PBEsol predicts that beta-GaSe (space group P63/mmc) (carriers: electrons, per-atom: 0.1) has a superconducting temperature with 0.1 electrons per atom of 8.8 K, a superconducting temperature by anisotropic theory with 0.1 electrons per atom of 8.9 K, an electron-phonon coupling λ with 0.1 electrons per atom of 1.27 and a logarithmic mean energy of the phonons that couple with 0.1 electrons per atom of 7.6 meV.